Within DFT (r2SCAN), Na2MgSnS4 (space group P2/m, no. 10) is found to have an electronic contribution to the dielectric constant of 5.19.

brannerite-type ZnV2O6 (space group C2/m) was studied in DFT (r2SCAN), where its electronic contribution to the dielectric constant equals 5.31, its wavenumber of the softest optical phonon equals 73 cm^-1 and its highest phonon frequency at Γ with the non-analytical term correction equals 987 cm^-1.

MgFeVMo3O14 (space group P21, no. 4) was studied in HSE06, on the structure from r2SCAN+U, where its electronic contribution to the dielectric constant equals 3.52.

Within DFT (r2SCAN), LaScS3 (space group Pnma, no. 62) is found to have an electronic contribution to the dielectric constant of 7.15, a min. optical phonon freq. (Γ point) of 55 cm^-1, a highest phonon frequency at Γ with the non-analytical term correction of 388 cm^-1 and an average frequency of the IR-active modes of 161 cm^-1.

KCu2TaSe4 (space group Ama2, no. 40) was studied in DFT (r2SCAN), where its electronic contribution to the dielectric constant equals 5.57.

Within r2SCANh, delafossite-type CuNbN2 is found to have an electronic contribution to the dielectric constant of 13.20, a min. optical phonon freq. (Γ point) of -25 cm^-1 and a highest phonon frequency at Γ with the non-analytical term correction of 790 cm^-1.

Within DFT (r2SCAN), Cd3O(OH)4 (space group P-3m1, no. 164) is found to have an electronic contribution to the dielectric constant of 3.68.

Ba2SbCl (space group R-3m, no. 166) was studied in HSEsol, where its electronic contribution to the dielectric constant equals 5.84, its min. optical phonon freq. (Γ point) equals 73 cm^-1 and its highest phonon frequency at Γ with the non-analytical term correction equals 154 cm^-1.